{"compound": "orthorhombic Au₇NaRb₂", "space_group": "No. 65", "method": "DFT-r2SCAN", "modulus of rigidity (G) [GPa]": 13, "Young modulus [GPa]": 36}
{"compound": "rhombohedral Sb₁₆Te₃", "space_group": "No. 166", "method": "DFT-HSE06", "calculated electronic band gap [eV]": 0.00}
{"compound": "orthorhombic MgO₄Os", "space_group": "No. 65", "system": "(130) surface", "method": "DFT-r2SCAN", "remark": "may be polar", "E_surf [J/m^2]": 1.14}
{"compound": "hexagonal AgPSr", "space_group": "No. 194", "method": "DFT-r2SCAN", "modulus of rigidity (G) [GPa]": 39, "Young modulus [GPa]": 98}
{"compound": "orthorhombic H₄Li₂Mn", "space_group": "No. 65", "method": "DFT-r2SCAN", "volume per atom [Å^3/atom]": 9.7}
{"compound": "Ca8As5Br", "space_group": "I-4", "method": "DFT-HSE06", "calculated electronic band gap [eV]": 2.12}
{"compound": "Ca2Au2Al", "space_group": "C2/c", "method": "DFT-r2SCAN", "ρ [g/cm³]": 7.14, "energy above the convex hull of competing phases [meV per atom]": 53, "atomization energy per atom [eV/atom]": 3.66, "electronic DOS g(EF) [per eV per atom]": 0.54}
{"compound": "antiperovskite Co₃CuN", "method": "DFT-r2SCAN", "modulus of rigidity (G) [GPa]": 100, "Young modulus [GPa]": 261}